First-principles data

Crystal  Space group  System  Method  Result
CaN2(100) surface  I4/mmm  t_film = 9.0 Å  PBEsol  density of states N(E) averaged over approximately EF ± 0.2 eV 0.582 states/eV per atom
LaCoSi  P4/nmm  (100) surface, 10.1 Å film  PBE  density of states N(E) averaged over approximately EF ± 0.2 eV 0.561 states/eV per atom; maximum local spin moment 0.001 Bohr magnetons
Ta2V(001) surface  Fmmm  t_film = 6.6 Å  PBEsol  mean distance to the closest neighbouring atom 2.621 Å; film thickness (nucleus to nucleus) 4.141 Å; min. internuclear distance 2.621 Å
TiRhCl6  C2  2D slab, layer count 1  MACE-MPA-0+D3(BJ) (machine-learned potential)  cleavage energy 0.3 J m⁻²